Simulation summary

Calculations on AgMnAs2O7 (space group C2) with r2SCAN+U yield a 4d-projected electron count per Ag site in the occupied bands of 9.8, an Ag 4d-band center vs. VBM (occupied states) of -1.45 eV, a 3d-projected electron count per Mn site in the occupied bands of 4.9, a Mn 3d-band center vs. VBM (occupied states) of -4.10 eV, a 4s-projected electron count per As site in the occupied bands of 0.5 and an As 4s-band center vs. VBM (occupied states) of -10.23 eV. Calculations on Ti₈MoGa₂ (space group Immm) with r²SCAN yield a 4p-projected electron count per Ga site in the occupied bands of 2.8 and a DOS-weighted average of E − EF over occupied Ga 4p states of -2.37 eV. With r2SCAN+rVV10, we obtain for C₁₃H₈N₂O₅ (space group Fdd2) a 2p-projected electron count per C site in the occupied bands of 2.8, a C 2p-band center vs. VBM (occupied states) of -4.34 eV, a 1s-projected electron count per H site in the occupied bands of 0.7, a H 1s-band center vs. VBM (occupied states) of -5.27 eV, a 2p-projected electron count per O site in the occupied bands of 4.4 and an O 2p-band center vs. VBM (occupied states) of -3.02 eV. Calculations on YPTeS3 (space group P-1) with r2SCAN+rVV10 yield a 4d-projected electron count per Y site in the occupied bands of 1.7, a 3p-projected electron count per P site in the occupied bands of 2.9, a 5s-projected electron count per Te site in the occupied bands of 1.8, a Te 5s-band center vs. VBM (occupied states) of -10.23 eV, a 5p-projected electron count per Te site in the occupied bands of 4.3 and a Te 5p-band center vs. VBM (occupied states) of -1.73 eV. Calculations on Mn₂Rh₅ZnB₂ (space group P4/mbm) with r²SCAN yield a 2p-projected electron count per B site in the occupied bands of 2.4 and a DOS-weighted average of E − EF over occupied B 2p states of -4.76 eV. Calculations on YPt₂In₇ (space group I4/mmm) with r²SCAN yield a 4d-projected electron count per Y site in the occupied bands of 2.3, a DOS-weighted average of E − EF over occupied Y 4d states of -1.89 eV, a 5d-projected electron count per Pt site in the occupied bands of 9.1, a DOS-weighted average of E − EF over occupied Pt 5d states of -3.43 eV, a 5s-projected electron count per In site in the occupied bands of 1.1 and a DOS-weighted average of E − EF over occupied In 5s states of -5.54 eV. Calculations on Ba5P2OSe (space group Cmc21) with r2SCAN+rVV10 yield a 4p-projected electron count per Se site in the occupied bands of 5.3 and a Se 4p-band center vs. VBM (occupied states) of -2.47 eV. With r²SCAN, we obtain for V₁₄MoAu (space group P4/mmm) a 3d-projected electron count per V site in the occupied bands of 4.0, a DOS-weighted average of E − EF over occupied V 3d states of -1.44 eV, a 4d-projected electron count per Mo site in the occupied bands of 5.5, a DOS-weighted average of E − EF over occupied Mo 4d states of -2.32 eV, a 5d-projected electron count per Au site in the occupied bands of 9.4 and a DOS-weighted average of E − EF over occupied Au 5d states of -6.02 eV. With r²SCAN, we obtain for Rh₃Pt₅ (space group P4/mmm) a 4d-projected electron count per Rh site in the occupied bands of 8.1, a DOS-weighted average of E − EF over occupied Rh 4d states of -2.90 eV, a 5d-projected electron count per Pt site in the occupied bands of 8.9 and a DOS-weighted average of E − EF over occupied Pt 5d states of -3.62 eV. Calculations on TmAgSn (space group P6₃mc) with r²SCAN yield a 5d-projected electron count per Tm site in the occupied bands of 2.1, a DOS-weighted average of E − EF over occupied Tm 5d states of -2.71 eV, a 4d-projected electron count per Ag site in the occupied bands of 9.7, a DOS-weighted average of E − EF over occupied Ag 4d states of -5.73 eV, a 5s-projected electron count per Sn site in the occupied bands of 1.4 and a DOS-weighted average of E − EF over occupied Sn 5s states of -8.12 eV. Calculations on La₂MnGa₆ (space group Fm3̄m) with r²SCAN yield a 4s-projected electron count per Ga site in the occupied bands of 1.1, a DOS-weighted average of E − EF over occupied Ga 4s states of -6.03 eV, a 4p-projected electron count per Ga site in the occupied bands of 2.0 and a DOS-weighted average of E − EF over occupied Ga 4p states of -2.82 eV. Calculations on HfNbNi₂Si₄ (space group P4mm) with r²SCAN yield a 5d-projected electron count per Hf site in the occupied bands of 3.4, a DOS-weighted average of E − EF over occupied Hf 5d states of -2.79 eV, a 4d-projected electron count per Nb site in the occupied bands of 4.6, a DOS-weighted average of E − EF over occupied Nb 4d states of -2.79 eV, a 3d-projected electron count per Ni site in the occupied bands of 8.8 and a DOS-weighted average of E − EF over occupied Ni 3d states of -2.70 eV. With r²SCAN, we obtain for La₂MnAgN (space group P4/mmm) a 5d-projected electron count per La site in the occupied bands of 2.1, a DOS-weighted average of E − EF over occupied La 5d states of -2.01 eV, a 4f-projected electron count per La site in the occupied bands of 0.2, a DOS-weighted average of E − EF over occupied La 4f states of -2.04 eV, a 3d-projected electron count per Mn site in the occupied bands of 5.4 and a DOS-weighted average of E − EF over occupied Mn 3d states of -2.92 eV. Calculations on Y₂Ni₂Rh₅Zn (space group P4/mbm) with r²SCAN yield a 3d-projected electron count per Zn site in the occupied bands of 10 and a DOS-weighted average of E − EF over occupied Zn 3d states of -6.98 eV. Calculations on C8H8CuN10O4 (space group P21/c) with r2SCAN+rVV10 yield a 3d-projected electron count per Cu site in the occupied bands of 9.2, a Cu 3d-band center vs. VBM (occupied states) of -2.08 eV, a 2p-projected electron count per C site in the occupied bands of 2.5, a C 2p-band center vs. VBM (occupied states) of -4.64 eV, a 2p-projected electron count per O site in the occupied bands of 4.4 and an O 2p-band center vs. VBM (occupied states) of -3.62 eV. Calculations on K₄CaF₆ (space group R3̄c) with r²SCAN yield a 3p-projected electron count per K site in the occupied bands of 6.0, a K 3p-band center vs. VBM (occupied states) of -9.69 eV, a 2p-projected electron count per F site in the occupied bands of 5.8 and a F 2p-band center vs. VBM (occupied states) of -0.50 eV. With r²SCAN, we obtain for Hf₄Co₄Ge₇ (space group I4/mmm) a 5d-projected electron count per Hf site in the occupied bands of 3.2, a DOS-weighted average of E − EF over occupied Hf 5d states of -2.96 eV, a 3d-projected electron count per Co site in the occupied bands of 8.0, a DOS-weighted average of E − EF over occupied Co 3d states of -1.94 eV, a 4s-projected electron count per Ge site in the occupied bands of 1.3 and a DOS-weighted average of E − EF over occupied Ge 4s states of -9.52 eV. Calculations on Ti₅Co₄Au (space group P4/mmm) with r²SCAN yield a 3d-projected electron count per Ti site in the occupied bands of 2.9, a DOS-weighted average of E − EF over occupied Ti 3d states of -2.16 eV, a 3d-projected electron count per Co site in the occupied bands of 7.8, a DOS-weighted average of E − EF over occupied Co 3d states of -2.61 eV, a 5d-projected electron count per Au site in the occupied bands of 9.6 and a DOS-weighted average of E − EF over occupied Au 5d states of -5.30 eV. Calculations on CsAcF4 (space group P4/mmm) with r²SCAN yield a 5p-projected electron count per Cs site in the occupied bands of 5.9, a Cs 5p-band center vs. VBM (occupied states) of -4.35 eV, a 6d-projected electron count per Ac site in the occupied bands of 0.8, an Ac 6d-band center vs. VBM (occupied states) of -1.50 eV, a 5f-projected electron count per Ac site in the occupied bands of 0.4 and an Ac 5f-band center vs. VBM (occupied states) of -0.91 eV. With r2SCAN+rVV10, we obtain for C₁₁H₁₅N₃O₇ (space group P1̄) a 2p-projected electron count per N site in the occupied bands of 2.5 and a N 2p-band center vs. VBM (occupied states) of -7.25 eV. With r²SCAN, we obtain for YAm4O9 (space group Imm2) a 4d-projected electron count per Y site in the occupied bands of 1.2, a DOS-weighted average of E − EF over occupied Y 4d states of -3.98 eV, a 6d-projected electron count per Am site in the occupied bands of 1.2, a DOS-weighted average of E − EF over occupied Am 6d states of -4.31 eV, a 5f-projected electron count per Am site in the occupied bands of 6.0 and a DOS-weighted average of E − EF over occupied Am 5f states of -1.46 eV. With r²SCAN, we obtain for NiPdPtAl (space group Pmmm) a 3d-projected electron count per Ni site in the occupied bands of 8.8, a DOS-weighted average of E − EF over occupied Ni 3d states of -1.60 eV, a 4d-projected electron count per Pd site in the occupied bands of 9.3, a DOS-weighted average of E − EF over occupied Pd 4d states of -3.60 eV, a 5d-projected electron count per Pt site in the occupied bands of 9.0 and a DOS-weighted average of E − EF over occupied Pt 5d states of -3.73 eV. With r2SCAN+rVV10, we obtain for Th5GeSe4 (space group Immm) a 4p-projected electron count per Ge site in the occupied bands of 2.9, a DOS-weighted average of E − EF over occupied Ge 4p states of -2.24 eV, a 4p-projected electron count per Se site in the occupied bands of 4.2 and a DOS-weighted average of E − EF over occupied Se 4p states of -5.06 eV. Calculations on Mn5GeB2 (space group I4/mcm) with r²SCAN yield a 3d-projected electron count per Mn site in the occupied bands of 5.8, a DOS-weighted average of E − EF over occupied Mn 3d states of -2.52 eV, a 4s-projected electron count per Ge site in the occupied bands of 1.4, a DOS-weighted average of E − EF over occupied Ge 4s states of -10.04 eV, a 4p-projected electron count per Ge site in the occupied bands of 3.3 and a DOS-weighted average of E − EF over occupied Ge 4p states of -4.20 eV.